Calculations on In2O3 (Cmc21, no. 36) (-1.5% isotropic strain within the (001) plane) with hybrid DFT (HSE06) (remark: doubtful) yield an orientationally averaged effective hole mass (harmonic average) of 2.549 m_e. With HSE03, we obtain for Pt2CuAl (P2/m, no. 10) a calculated band-gap energy of 0.0 eV. With DFT (r2SCAN), we obtain for CoAgAl6 (R-3, no. 148) a lowest zone-centre optic mode frequency (negative when imaginary) of -96.04 cm⁻¹. Calculations on NbIrSi (F-43m) with PBEsol+DMFT yield a largest long-lived d-shell local moment in the paramagnetic state of 0.073 μB and a largest instantaneous d-shell moment m_inst of 1.682 μB. With hybrid DFT (HSE06), we obtain for KCN5O2 (Cc, no. 9) (-0.5% isotropic strain within the (001) plane) a calculated lowest direct bandgap of 4.343 eV, a strain energy of 0.164 meV atom⁻¹ and an avg. in-plane stress (+ = tension) of -0.085 GPa. With WC, we obtain for alpha-TeO2 (P41212, no. 92) (+3% isotropic strain within the (001) plane) a median optical transition energy of 5.607 eV, a strain energy of 6.437 meV atom⁻¹ and an avg. in-plane stress (+ = tension) of 2.251 GPa. With r2SCAN+rVV10, we obtain for BaSrTi2O6 (P4/mmm, no. 123) a V/N of 12 Å³ per atom. Calculations on matlockite-type CaFCl with DFT (r2SCAN) yield a lowest zone-centre optic mode frequency (negative when imaginary) of 145.0 cm⁻¹. With hybrid DFT (HSE06), we obtain for Co2RhAl4 (R-3m) an electronic DOS in a window of about ±0.2 eV centered on the Fermi energy of 0.477 states/eV per atom. Calculations on GaIn2N3 (Imm2) with hybrid DFT (HSE06) yield a calculated band-gap energy of 1.0 eV. With hybrid DFT (HSE06), we obtain for SbPbF7 (P-1, no. 2) a calculated band-gap energy of 5.5 eV. With BLYP, we obtain for Tl2TaSCl5 (I4mm, no. 107) a formation energy per atom of -1.4 eV/atom. Calculations on Ru3IrGa4 (R-3m, no. 166) with DFT (LDA) (remark: doubtful: it includes the strain energy of another functional's geometry) yield a formation energy per atom of -0.3 eV/atom. With DFT (r2SCAN), we obtain for Ba5LiZn4 (P4/mmm, no. 123) a ρ of 4.439 g/cm^3, a mean nearest-neighbour distance of 3.545 Å, a lattice parameter along the a axis of 4.094 Å, a lattice constant c of 21.32 Å and an average of the 8 shortest interatomic distances from the Li site of 3.871 Å. With DFT (PBEsol), we obtain for WAl8 (I4/mmm, no. 139) (remark: without LO-TO splitting) a highest-frequency Γ mode without LO–TO splitting of 330 cm⁻¹. With SevenNet-l3i5 (machine-learned potential), we obtain for Pt2Si3 (P63/mmc, no. 194) (+3% isotropic strain within the (10-10) plane) a strain energy of 7.025 meV atom⁻¹ and an avg. in-plane stress (+ = tension) of 2.736 GPa. Calculations on LaCoSn4 (Cmcm, no. 63) (in the unit cell of LaCoIn4) with DFT (LDA) yield an electronic DOS in a window of about ±0.4 eV centered on the Fermi energy of 0.593 states/eV per atom. With DFT (PBEsol), we obtain for EuCoGe3 (I4mm, no. 107) a magnetic moment per atom of 1.3 μB/atom. With HSE06+D3(BJ), we obtain for V2Se5 (P21/m) a magnetic moment per atom of 0.2 μB/atom. With DFT (PBEsol), we obtain for Yb2O2S (P-3m1, no. 164) (pressure: 6 GPa) a V/N of 14 Å³ per atom. Calculations on Sr2YScAg4Zn4 (C2/m, no. 12) with hybrid DFT (HSE06) yield a calculated band-gap energy of 0.0 eV. Calculations on PtAu2Cu4 (Cmmm, no. 65) with DFT (LDA) (remark: doubtful: it includes the strain energy of another functional's geometry) yield a formation energy per atom of 0.0 eV/atom. With DFT (PBEsol), we obtain for Sn4Cd2S3Te3 (Pm) a formation energy per atom of -0.3 eV/atom. With DFT (LDA), we obtain for Sr2Pt3AuSn4 (P-4m2) (remark: doubtful: it includes the strain energy of another functional's geometry) a formation energy per atom of -0.8 eV/atom. Calculations on Sc3InGa2Al4Sb10 (C2, no. 5) with hybrid DFT (HSE06) yield a formation energy per atom of -0.3 eV/atom. With SevenNet-0 (machine-learned potential), we obtain for NbFe2Si (Fm-3m, no. 225) (remark: without LO-TO splitting) a highest-frequency Γ mode without LO–TO splitting of 268 cm⁻¹. Calculations on ScAgHfTe4 (Imma, no. 74) with PET-MAD-S 1.6 (machine-learned potential) yield a lowest zone-centre optic mode frequency (negative when imaginary) of 41.34 cm⁻¹. With DSH, we obtain for SiC2N4 (Pn-3m, no. 224) (remark: doubtful: the step to a band edge, which was taken from another method's bands, may not hold here) a calculated lowest direct bandgap of 7.412 eV. Calculations on Fe4NiGa2 (R-3m, no. 166) (-0.75% isotropic strain within the (0001) plane) with PBEsol+DMFT yield a largest long-lived d-shell local moment in the paramagnetic state of 1.960 μB and a largest instantaneous d-shell moment m_inst of 2.412 μB. With r2SCAN+rVV10, we obtain for YCuGa (C2/m) (on the lattice of YAgGa) an electronic DOS in a window of about ±0.2 eV centered on the Fermi energy of 0.467 states/eV per atom. With MACE-MPA-0 (machine-learned potential), we obtain for Ca2RuAuO6 (R3) (remark: without LO-TO splitting) a highest-frequency Γ mode without LO–TO splitting of 532 cm⁻¹. Calculations on Co4PtNi (P-6m2) with hybrid DFT (HSE06) yield a formation energy per atom of -0.2 eV/atom.